First-principles data

compound, symmetry, theory, shear modulus [GPa], Young's modulus [GPa]
orthorhombic CrWN2, Cmcm, r²SCAN, 124.5, 323
rhombohedral CrF3, R-3c, r2SCAN+U, 47, 105
SrLaFeMoO6, P21/m, r2SCAN+U, 70, 184
TaMoMn4, F-43m, r²SCAN, 90, 215
CaY2Te4, C2/m, r2SCAN+rVV10, 22, 54
orthorhombic MgAuAs, Pnma, r2SCAN+rVV10, 28, 76
FeGaN2, P3m1, r²SCAN, 83, 217
NiIn2Te4, P-3m1, r²SCAN, 12, 31